[DFT (LDA)] cubic cobalt aluminide [#198]: cell volume per atom = 11.4 Å³ per atom
[DFT-PBEsol] tetragonal Mn2CoGaN [#123]: magnetic moment = 0.53 μB per atom